Computed values

a-SiO2 with 2.1 OSiMe3/nm² and 2.1 OH/nm², etch step (*O)3Si(OSi(CH3)3) + HF(g) + NH3(g) → (*O)2SiF(OSi(CH3)3) + *OH + NH3(g) (HF breaking the Si-O back bond, with NH3 as the proton's relay), reaction site: Si, initial bonds to O: 1.59, 1.61, 1.65 and 1.65 Å, bond broken: 1.61 Å, cell area: 1.45 nm² by r2SCAN+rVV10 (remark: one patch of a glass that a learned potential made; one site of one small amorphous model) -> energy of the highest occupied state of the initial slab, referenced to vacuum -7.00 eV, vacuum-referenced lowest unoccupied eigenvalue of the slab prior to the step -1.40 eV, E_HOMO of the reacted slab (E_vac = 0, any gas product removed) -7.06 eV, vacuum-aligned lowest unoccupied level of the product slab, free of gaseous products -1.31 eV